First-principles data

Q: What does DFT (r2SCAN) give for BaSr2TeSe2 [Cc, monoclinic] (remark: doubtful)?
A: The mean electron mass is 0.40 electron masses.

Task: estimate the PET-OMat-S (machine-learned potential) result for CsKTlGaPb2 [Pm, monoclinic] ((2,2) superlattice).
Answer: energy of formation -0.14 eV per atom